Computed values

[DFT-r2SCAN] ScTi2B6 (scandium titanium boride) (P6/mmm): ΔHf = -1.05 eV/atom
[r2SCAN+rVV10] ordered Hg0.75Cd0.25Te (P-43m): ΔHf = -0.25 eV/atom
[r2SCAN+U] Ba4Ni3O9 (barium nickel oxide) (P321): ΔHf = -2.04 eV/atom
[DFT-r2SCAN] Nb5MoNiCuB6 (Cm): ΔHf = -0.65 eV/atom
[r2SCAN+U] Cu3ScIn2O6 (copper scandium indium oxide) (P6_3/mcm): ΔHf = -1.82 eV/atom
[r2SCAN+rVV10] TiNb3Te3I5 (R3m): ΔHf = -0.68 eV/atom
[DFT-r2SCAN] Sc4TaN5 (scandium tantalum nitride) (I4/m): ΔHf = -2.04 eV/atom
[r2SCAN+rVV10] ordered Cs2Te1.5Se0.5S (Pm): ΔHf = -0.98 eV/atom